Calculated properties

compound & symmetry & system & functional & remark & surface energy σ [J/m2] \\
\hline
Mg2PtSi & P63/mmc & (10-10) surface, 7.4 Å film & DFT (LDA) & doubtful: it includes the strain energy of another functional's geometry & 1.74 \\
orthorhombic Ta$_4$V(010) & Fmmm & film 6.9 angstroms in thickness & DFT-PBE & doubtful: it includes the strain energy of another functional's geometry & 2.48 \\
monoclinic In$_5$P$_2$AsSb$_2$(010) & Cm & film 8.7 angstroms in thickness & r2SCAN+D3(BJ)-ATM & doubtful: it includes the strain energy of another functional's geometry & 0.61 \\
orthorhombic Ta$_2$W$_3$(010) & Fmmm & film 4.6 angstroms in thickness & EAM (force field) & - & 2.29 \\
InGaAl₂N₄ & I-4 & (100) surface, 4.5 Å slab & PET-OMAD-S (machine-learned potential) & - & 2.21 \\
high-temperature clinoenstatite (MgSiO3) & C2/c & (001) surface, 7.4 Å film & PBE+D3 & doubtful: it includes the strain energy of another functional's geometry & 1.51 \\
Sr2CuO3 & Immm & (001) surface, 18.8 Å film & PET-MAD-S 1.6 (machine-learned potential) & - & 0.64 \\
rhombohedral MgCd$_3$SSe$_3$(11$\bar{2}$0) & R3m & film 8.5 angstroms in thickness & RPBE & doubtful: it includes the strain energy of another functional's geometry & 0.26 \\